Calculated properties

ordered Sn₀.₂₅Si₀.₇₅C (space group No. 215), -0.8% [111] uniaxial strain
functional: HSE06@PBE
calculated band gap: 2.45 eV